Calculated properties

crystal  case  theory  remark  length of the new Ru-H bond in the product [Å]
a-HfO2 (OH coverage 6.7 nm⁻²) after Ru(dmbd)(CO)3(g) → Ru(dmbd)(CO)2(ads) + CO(g)  reaction Ru(dmbd)(CO)2* + H2 → Ru(dmbd)(CO)(H2)* + CO, 1.19 nm² surface unit cell  r2SCAN+rVV10  one patch of a glass that a learned potential made; the precursor's own reaction is doubtful  1.78
hydroxylated monoclinic ZrO2(-111), with 4.5 bridging OH per nm², carrying the product of O-H* + RuO4 → O-RuO3(OH)*  reaction RuO3(OH)* + H2 → RuHO3* + H2O, 1.33 nm² surface unit cell  r2SCAN+rVV10  -  1.60
Cu2O(100) with 5.6 bridging OH per nm² (a model of copper's native oxide), carrying the product of O-H* + RuO4 → O-RuO3(OH)*  reaction RuO3(OH)* + H2 → RuHO3* + H2O, 1.43 nm² surface unit cell  r2SCAN+rVV10  the precursor's own reaction is doubtful  1.61